Computed values

## Aurivillius-phase SrBi2Ta2O9 (Cmc2_1), interstitial F (F_i)
r²SCAN results
remark: the guest may have taken a host atom's site
nearest-neighbor F-Ta distance (charge state +4): 2.02 Å
nearest-neighbor F-Ta distance (charge state +3): 2.02 Å
nearest-neighbor F-Ta distance (charge state +1): 2.15 Å